r2SCAN+rVV10 on rescaled r2SCAN geometries run on IrO2 (iridium oxide) [#136], Cl interstitial, Cl kicks out one O and occupies its site, Cl2 partial pressure of 1 bar, neglecting compound formation (remark: not checked against measurements) finished: base-10 logarithm of the solid solubility of chlorine at 100 °C in atoms per matrix atom = -85.8, base-10 logarithm of the solid solubility of chlorine at 400 °C in atoms per matrix atom = -49.4, base-10 logarithm of the solid solubility of chlorine at 800 °C in atoms per matrix atom = -32.4
rev-vdW-DF2 run on RuH2(PF3)4/Al-terminated RuAl(100) with an H precoverage of 13.6 nm⁻², lateral cell area: 1.61 nm² (remark: this method missed its lab check on clean surfaces; an adsorbed state may be short-lived; it may split as it lands) finished: chemisorption or physisorption energy (negative if bound) = -1.43 eV
HSE06 run on monoclinic zirconia, substitutional N on the O site complexed with substitutional Hf on the Zr site, charge +2, spin 1/2, on the O site with 3 Zr at a mean 2.09 Å, about C1 symmetry, nucleus: O with 1 Hf at 2.13 Å and 3 Zr at 2.14 to 2.29 Å, 2.61 Å from the atom with the most spin finished: isotropic ¹⁷O hyperfine constant A_iso = -3.37 MHz, anisotropic part b of the ¹⁷O hyperfine interaction (A∥ = a_iso + 2b) = -2.11 MHz, nuclear quadrupole coupling constant of ¹⁷O = -0.95 MHz, η_Q = 0.29, spin-up minus spin-down electron count in the atom's Voronoi cell = 0.011 electrons, net p-electron spin within the atom's projector augmented-wave sphere = 0.009 electrons
r2SCAN run on amorphous In-Ga-Zn-O (In:Ga:Zn = 3:1:2), O atom (bonded to 1 In, 1 Ga and 2 Zn; 3.54 Å from the defect) at an O vacancy (charge 0; the missing O was bonded to 3 In and 1 Ga; nearest metals In at 1.5 Å, Ga at 1.8 Å, In at 2.3 Å, In at 2.4 Å and Zn at 3.0 Å) (remark: such values missed their lab check; a learned potential made the glass; it may ionize in a larger cell) finished: ¹⁷O NMR quadrupolar coupling parameter C_Q = -2.13 MHz, asymmetry parameter η of the electric field gradient tensor = 0.58
PBEsol ΔSCF on r2SCAN+rVV10 geometries run on hydroxylated monoclinic HfO2(-111), with 2.3 terminal OH and 2.3 bridging OH per nm², Cl atom (in Cl4Ta; bonded to Ta, and to Hf of the surface; Cl-Ta 2.49 Å, Cl-surface Hf 2.59 Å) of the adsorbed product of the step O-H* + TaCl5 → O-TaCl4* + HCl, coverage 0.76 per nm² (remark: not checked against measurements; the product may have lower forms) finished: Cl 2p3/2 CLS relative to gas-phase TaCl5 (Cl bonded to Ta, averaged over 5 atoms) = -1.86 eV
r2SCAN+rVV10 run on α-cristobalite SiO2(101) surface with 4.9 single silanol groups per nm², band of the O-H stretch of OH bonded to Si (one mode per cell) at the reacting site before the step O-SiMe3* + SiH2Cl2 → O-SiH2Cl* + SiMe3Cl (earlier: SiMe3(NMe2) binds at O-H and loses NMe2 as HNMe2), A_cell = 1.6 nm² finished: mean bond distance of the stretching bonds = 0.963 angstrom, longitudinal Cartesian force constant between the bonded atoms = 48.9 eV/Å²
HSE06 run on interstitial O near the interface of amorphous Al2O3 on amorphous InGa3Zn2O8, 0.2 Å into the amorphous Al2O3 from interface 1, bonded to 1 Ga + 1 O at charge +1, bonded to 2 Ga + 1 Zn at charge -2 (remark: one site in one model; its depth differs with its charge; this method missed its lab check) finished: defect effective U parameter centered on charge state 0 = 0.84 eV, defect effective U parameter centered on charge state -1 = -0.73 eV
ωB97M-V//ωB97X-D3(BJ) run on the gas-phase dissociation Mn(NH2)(CO)3 → Mn(NH2)(CO)2 + CO (remark: not checked against measurements; unsure, as CCSD(T) disagrees; a ground state's spin is unsure) finished: bond dissociation energy (BDE) at 0 K = 0.83 eV
DD-r2SCAN run on ordered Hf0.5Zr0.5O2 [#7], interstitial O, net magnetization 0 μB (q = 0), 1 μB (q = -1) (remark: a lower electronic state was found; one charge is never the lowest (negative U); the host also self-traps holes; from an extrapolated curve; such barriers missed their lab check, and real ones can be far lower) finished: non-radiative hole-capture barrier by Marcus theory, starting from charge state -1 = 0.01 eV
ωB97M-V/C-PCM//B3LYP-D4 run on reaction Si(CH3)3-NHSiH3 + HO2⁻ (aq, Si-N cleavage, anion O-O bond kept, SiCN cluster model), 3 extra explicit H2O, [etchant] = 1 M, direct route, no adduct (remark: this method missed its lab check; the change with temperature is unreliable; ωB97M-V's Si-N barriers are far below those from measured etch rates) finished: log10 of the reaction rate per bond in 1/s from the Eyring equation at 80 °C with 1 M etchant = -1.2
rev-vdW-DF2 on r2SCAN+rVV10 geometries run on amorphous GeSe2 network, one N2 molecule (remark: not checked against measurements; a learned potential made the glass; in some cells the top is approximate, as no saddle converged) finished: median E_a for permeation (highest transition state on the easiest route through the glass vs. the free gas, n = 5 cells) = 0.68 eV
r2SCAN run on CuAl2 (copper dialuminide) [#140], substitutional Mn on the Cu site, modelled in a 96-site supercell of the θ phase finished: second principal value P_2 of the elastic dipole tensor = 1.9 eV, greatest principal value of the double-force tensor = 2.3 eV